With HSE06 on r2SCAN geometries, we obtain for an In atom (with a share of the trapped electrons; neighbours O at 2.06, 2.25 and 2.33 Å; nearest metal In at 2.88 Å; 3.65 Å from the defect) at interstitial H (charge -1; as a hydroxyl; nearest metals Zn at 2.4 Å, Zn at 2.5 Å, In at 2.7 Å, Zn at 2.9 Å and Zn at 3.3 Å) in amorphous In-Ga-Zn-O (In:Ga:Zn = 5:1:6) (remark: such values missed their lab check, which had only other elements; a learned potential made the glass; it may ionize in a larger cell; metals trap two of the electrons, and in HSE06 such forms are almost never as stable as charge +1) a ¹¹⁵In NQCC (C_Q) of -361 MHz and an EFG asymmetry parameter η of 0.30. With ωB97M-V//ωB97X-D3(BJ), we obtain for IrO(OH)2⁺ → OH⁺ + IrO(OH) (gas phase) (remark: not checked against measurements) a reaction energy for dissociation at 0 K of 6.59 eV. Calculations on thermal ALD of MoSi2 on Si-terminated hexagonal MoSi2(10-11) from MoCl4, then SiHCl3, then H2 (doses: 10 Pa for 2 s then 100 Pa for 10 s then 100 Pa for 10 s, with 5 s purges) with a mean-field microkinetic model on rev-vdW-DF2 (worse than guessing on published processes) (remark: this model missed its lab check; some by-products' volatility is assumed; saturation is unsure, as dense layers rebuild the surface; self-limited growth, off the film's composition; the amount may depend on the film's assumed reach) yield a net Mo gain per ALD cycle at a substrate temperature of 300 °C of 4.6 atoms/nm², a net Si gain per ALD cycle at a substrate temperature of 300 °C of 2.6 atoms/nm², a net Mo gain per ALD cycle at a substrate temperature of 400 °C of 4.8 atoms/nm² and a net Si gain per ALD cycle at a substrate temperature of 400 °C of 2.7 atoms/nm². With CCSD(T)//ωB97X-D3(BJ), we obtain for the dissociative attachment process e + BrF5 → F + BrF4⁻ in the gas phase (remark: not checked against measurements) a thermochemical threshold at 0 K of -2.87 eV. Calculations on a surface N atom (bonded to 5 Ti, and to Hf of the adsorbate; level with the adsorbate-free surface's top heavy atom) beside intact adsorbed Hf(OMe)4 on bare TiN(100) surface (adsorbate coverage of 0.86 per nm²) with r2SCAN ΔSCF on r2SCAN+rVV10 geometries (remark: its lab check passed, but had no case like this) yield a N 1s core-electron binding energy (CEBE) from E_F on a scale anchored to one measured line of 397.63 eV, a N 1s relative binding energy (substrate line set to zero) of 0.42 eV, an initial-state component of the N 1s binding energy shift with respect to the substrate line of 0.23 eV and a N 1s core-level shift from the substrate line (final-state part only) of 0.19 eV. With HSE06 on r2SCAN+rVV10 geometries, we obtain for vacancy-compensated Bi-doped HfO2 (monoclinic, P21/c) with 12.5% Bi on cation sites and 3.12% vacancies on O sites (σ = 0, single SQS configuration, Hf28Bi4O62) (remark: not checked against measurements) a relative energy (polar Pca2_1 phase = 0) of -42.2 meV per formula unit. Calculations on a C atom (in C2H5; bonded to 3 H and C; one of 2 alike) of reacted GaEt3 (split into C2H5Ga (on Ru) and 2 × C2H5 (on Ru)) on pristine Ru(0001) (adsorbate coverage of 0.99 per nm²) with RPBE ΔSCF on r2SCAN+rVV10 geometries (remark: its lab check passed, but had no case like this; other products may be lower) yield a C 1s core-electron binding energy (CEBE) from E_F on a scale anchored to one measured line of 284.69 eV. With PBEsol on r2SCAN geometries, we obtain for 1/2[1-10](111) slip in ScAl3 (Pm-3m) (glide-plane interlayer distance 2.29 Å, compressed 3% perpendicular to the slip plane, enthalpy at that constant normal stress) (remark: not checked against measurements) an unstable stacking fault energy γ_usf with in-plane relaxation also allowed of 809 mJ/m².